r2SCAN+SOC predicts that YbHg(110) surface (Pm3̄m) (film 15.6 angstroms in thickness) (remark: doubtful: it includes the strain energy of another functional's geometry) has a surface energy of 0.90 J/m2. HISS predicts that CsFe₂P₂ (I4/mmm) has a calculated band gap of 0.00 eV. r2SCAN+D3(BJ)-ATM gives a 2D sheet of InSbS₂Se (P2₁/m) (2 monolayers) a cleavage energy of 0.41 J/m2. r2SCAN+rVV10 gives the (100) surface plane of avogadrite (KBF₄) (film 13.0 angstroms in thickness) a surface energy of 0.36 J/m2. HSE06+D3 gives Sb₅As₃Se₁₂ (Pm) an energy of mixing from Sb2Se3 and As2Se3 in the Pnma structure of 12.13 meV/atom. SCAN0 gives Sr₄Sn₂PO₇ (Cm) (near pair) a calculated widest gap near the Fermi level of 2.206 eV and a calculated gap between filled and empty levels of 2.206 eV. HSEsol gives CaCu₂Zn₂(100) surface (I4/mmm) (film 6.2 angstroms in thickness) (remark: doubtful: it includes the strain energy of another functional's geometry) a surface energy of 1.00 J/m2. PBEsol predicts that ordered Ba₀.₅Sr₀.₅Al (Cmcm) has a formation energy of -0.17 eV/atom.